{"compound": "Zr2V3IrGa2", "space_group": "Imm2", "method": "DFT-HSE06", "calculated bandgap [eV]": 0.00}
{"compound": "Ca3Mg2In3", "space_group": "Immm", "system": "(010) surface, 7.4 Å film", "method": "HSE12s", "remark": "doubtful", "density of states N(E) averaged over approximately EF ± 0.2 eV [states/eV per atom]": 0.686}
{"compound": "six-layer hexagonal BaRuO3", "system": "Cl_O center (site 1 of 2), site fraction 1/18", "method": "optB88-vdW", "density of states N(E) averaged over approximately EF ± 0.4 eV [states/eV per atom]": 0.696}
{"compound": "ScFeCo2C", "space_group": "P4/mmm", "system": "neutral V_Co center, 30 atoms/cell", "method": "DFT-r2SCAN", "remark": "doubtful", "average outward breathing displacement of the defect's nearest neighbours [angstrom]": -0.130, "largest displacement of a host atom [angstrom]": 0.278}